Simulation summary

polar orthorhombic (Pca21) Hf0.5Zr0.5O2 with Ca on 3.12% of the cation sites and compensating vacancies on 1.56% of the O sites, clamped to the polar phase's (001) plane at -1% biaxial strain, in its own lowest orientation, one quasi-random Zr16Hf15CaO63 cell
functional: r2SCAN+rVV10
remark: not checked against measurements
shortest lattice parameter of the pseudocubic cell: 4.994 Å
intermediate pseudocubic lattice constant: 5.117 Å
largest of the three pseudocubic cell lengths: 5.200 Å

aqueous cleavage of the Si-B bond of SiH2(OH)-BH3⁻ (a cluster model of boron-doped silicon) by HF2⁻, 3 further explicit waters, etchant at 1 mol/L, direct path with no adduct
functional: LC-ωPBE-D3(BJ)/SMD//B3LYP-D4
remark: this method missed its lab check; continuum solvation is poor at so high a charge
ΔG of the reactant complex vs. separated reactants (25 °C): 28.7 kJ mol⁻¹
ΔG‡ of the first step (H transfer) measured from the separated reactants at 25 °C: 113.7 kJ mol⁻¹
Gibbs free energy of the intermediate (bond intact) relative to the separated reactants at 25 °C: 56.1 kJ mol⁻¹
Gibbs energy of the second transition state relative to the separated reactants (Si-F forms and Si-B breaks, 25 °C): 62.5 kJ/mol
Gibbs energy ΔG of the post-reactive complex relative to the reactants at infinite separation (25 °C): -77.7 kJ mol⁻¹

chlorinated monoclinic HfO2(-111), with 2.3 terminal Cl and 6.9 bridging Cl per nm², recoil ejection of Cl from the surface, kick along the outward normal to the Cl atom, which has 1 Cl-Hf bond to the surface and is outermost, 1.31 nm² cell at 0 K
functional: r2SCAN
chlorine–hafnium bond length to the surface before the kick: 2.42 Å
Bader charge on the kicked Cl atom before the kick: -0.66 e
average net atomic charge (Bader) per Hf atom bonded to it before the recoil is applied: 2.57 e

monoclinic P21/c ZrO2 doped with 6.25% Ge on the cation sites, clamped to the polar phase's (001) plane at -2% biaxial strain, in its own lowest orientation, one quasi-random Zr30Ge2O64 cell
functional: PBEsol
remark: not checked against measurements
⟨ε^S⟩, static relative permittivity: 19.9
strain-clamped static relative permittivity normal to the film, longest cell axis out of plane and unique twofold axis in plane: 16.8
ε∞ (mean): 5.31
smallest principal static relative permittivity, strain-clamped: 16.6
median principal value of the static relative permittivity tensor, constant strain: 21.1
highest principal component of the static clamped-strain permittivity: 22.0

monoclinic ZrO2, point defect N_{O}, charge 0, spin 1/2, on the O site with 3 Zr at a mean 2.09 Å, about C1 symmetry, nucleus: O with 3 Zr at 2.04 to 2.17 Å, 2.79 Å from the atom with the most spin
functional: DD-PBE0 on HSE06 geometries
remark: this charge is never the stable one
isotropic ¹⁷O HFCC: -11.1 MHz
anisotropic part b of the ¹⁷O hyperfine interaction (A∥ = a_iso + 2b): -5.88 MHz
spin density integrated over the atom's Voronoi cell: 0.035 electrons

TiN(001)/a-Ta2O5/TiN(001) stack with 5.2 extra O atoms per nm², Ti atom (bonded to 6 N at 2.11 to 2.14 Å; 4.3 Å into the electrode from the electrode's outer plane) in a stack
functional: LAK ΔSCF on r2SCAN geometries
remark: atoms' shifts narrowly missed their lab check; one small model of the interface
XPS binding energy of Ti 2p3/2 with respect to the Fermi level, calibrated to a single experimental line: 454.92 eV
Ti 2p chemical shift from the mean binding energy in the electrode interior: 0.00 eV

SiO2 with an amorphous structure, one triplet O2 molecule, at one cell's bottleneck, in a ring of 9 Si and 9 O atoms, centred 2.66 Å from the nearest atom of the undisturbed glass, closest contact O to O 2.73 Å
functional: rev-vdW-DF2 on r2SCAN+rVV10 geometries
remark: not checked against measurements; a learned potential made the glass; the search can miss sites where the gas takes an electron or reacts
percolation barrier for permeation through the glass, measured from the free gas: 0.01 eV
energy barrier for diffusion along the easiest path through the glass (highest point minus lowest-energy site): 0.22 eV

amorphous Ga-Zn oxide (Ga:Zn = 5:1), Zn atom (bonded to 5 O at 1.99 to 2.38 Å), defect-free, quenched sample 2
functional: HSE06 on r2SCAN geometries
remark: such values missed their lab check; a learned potential made the glass; the sign means little, as η is near 1
⁶⁷Zn quadrupolar coupling constant C_Q: -11.5 MHz

reaction CrOF4(g) + e⁻ → CrOF3(g) + F⁻(g)
functional: r2SCAN-D4//ωB97X-D3(BJ)
remark: not checked against measurements; the double hybrid and the other functionals disagree
reaction threshold energy from thermochemistry at 0 K: -0.89 eV

Ni2Si (nickel silicide) [Pnma, #62]
functional: HSE06
remark: not checked against measurements
G/A (ballistic) across (001): 0.574 ×10¹⁵ S/m²
G/A (ballistic) across (100): 0.653 ×10¹⁵ S/m²
G/A (ballistic) across (010): 0.601 ×10¹⁵ S/m²
G/A (ballistic) across (110): 0.645 ×10¹⁵ S/m²
G/A (ballistic) across (101): 0.658 ×10¹⁵ S/m²
G/A (ballistic) across (011): 0.597 ×10¹⁵ S/m²

single In atom on free-standing graphene with a four-atom hole made by removing one C and the three atoms bonded to it, whose 6 rim atoms each carry one H, where it lands
functional: r2SCAN+rVV10
remark: this method missed its lab check
distance from the sheet's mid-plane: 2.03 Å

wurtzite AlN with 16.7% Gd on the cation sublattice, (0001) film at -1% biaxial strain, one quasi-random Al40Gd8N48 cell
functional: r2SCAN+rVV10
remark: not checked against measurements
ε⊥(0) relative to c at fixed strain: 9.30
static relative permittivity εr along c at constant strain: 11.17

adsorbed CH3NHCH on Ir(111)
functional: r2SCAN+rVV10//rev-vdW-DF2
remark: the same calculation in rev-vdW-DF2 missed its lab check
formation energy E_f with respect to gaseous CH4, NH3 and H2: 0.95 eV

gas-phase dissociative electron attachment e⁻ + InMe(NHMe) → In(NHMe) + CH3⁻
functional: ωB97M-V//ωB97X-D3(BJ)
remark: not checked against measurements
reaction threshold energy from thermochemistry at 0 K: 0.80 eV

trisilylamine adsorbed on bare W(110), coverage 0.88 per nm², reacted: split into Si3NH8 (on W) and H (on W), 1 Si-H bond opened
functional: rev-vdW-DF2
remark: the same calculation in r2SCAN+rVV10 missed its lab check; other products may be lower
ΔE_ads, reactive, from the gas phase (exothermic < 0): -6.43 eV

wurtzite Al0.67Sc0.33N with Y on 16.7% of the cation sites, (0001) film at -2% biaxial strain, one quasi-random Al24Sc16Y8N48 cell
functional: r2SCAN+rVV10
Q_Bader(Al), mean: 2.49 e
Q_Bader(Sc), mean: 1.87 e
Q_Bader(Y), mean: 1.96 e
Q_Bader(N), mean: -2.19 e